First-principles data

DFT (r2SCAN) gives NiMgGa (space group Amm2) a crystallographic density Dx of 5.210 g cm⁻³, a mean nearest-neighbour distance of 2.504 Å, a lattice constant a of 4.252 Å, a cell length b of 5.378 Å, a cell length c of 8.515 Å and a ⟨dNN⟩ (Mg site, 10-fold coordination) of 2.791 Å.